DFT results

DFT (r2SCAN) run on an O vacancy with added H near the interface of amorphous Al2O3 on β-Ga2O3(-201), 3.3 Å into the β-Ga2O3 from interface 1 (remark: one site in one model; the passivant doesn't stay bonded at the defect; not checked against measurements) finished: dissociation energy for release of a free H atom, defect charge q = +2 in both initial and final states = 1.72 eV, binding energy (positive if bound) relative to a free H atom (Fermi level at the VBM of β-Ga2O3) = 3.84 eV